Calculated properties

Q: What does r²SCAN give for a substitutional Rh impurity at the In site (RhIn) in L12 Pt$_3$In [No. 221] (1 in every 8 substituted)?
A: The density of states within about 0.4 eV of the Fermi level is 0.834 states/eV per atom.

Task: estimate the PBEsol result for a substitutional Ni impurity at the Ge site (NiGe) in D019 Fe$_3$Ge (1 in every 6 substituted).
Answer: density of states within about 0.4 eV of the Fermi level 0.954 states/eV per atom, spin polarisation near the Fermi level -2.36 %, net spin moment of the cell 37.05 μB and largest spin moment on one atom 2.096 μB

Q: What does HSE06 give for a substitutional Pt impurity at the Sn site (PtSn) in Co2Si-type Pd$_2$Sn (1 in every 8 substituted) (remark: doubtful: the average over energy may be far from the value at the Fermi level itself, and can even change the other way)?
A: The density of states within about 0.4 eV of the Fermi level is 0.276 states/eV per atom.

Task: estimate the LDA result for F substituting for C in Ti2GaC MAX phase [P63/mmc] (1 in 8).
Answer: density of states within about 0.4 eV of the Fermi level 0.431 states/eV per atom

Q: What does r2SCAN+SOC give for V$_6$RhGa [No. 200]?
A: The density of states within about 0.4 eV of the Fermi level is 1.012 states/eV per atom.

Task: estimate the HISS result for Pd$_2$ZrSi$_2$ [No. 139].
Answer: density of states within about 0.4 eV of the Fermi level 0.347 states/eV per atom

Task: estimate the r²SCAN result for a neutral Cu-on-Zr antisite (CuZr) in ZrNi$_4$Cu [No. 216] (24-atom supercell).
Answer: density of states within about 0.4 eV of the Fermi level 0.880 states/eV per atom

Q: What does PBEsol give for a substitutional P impurity at the As site (PAs) (site 4 of 4) in In$_5$Al$_2$N$_3$As$_4$ [No. 160] (doped with 8.33% phosphorus)?
A: The density of states within about 0.4 eV of the Fermi level is 0.085 states/eV per atom.